r²SCANh run on Zr3TiMo8O32 (space group C2, No. 5) finished: calculated band gap = 3.91 eV
PBE0 run on Ba17Ca9CrO27 (space group Cm, No. 8) finished: calculated band gap = 3.28 eV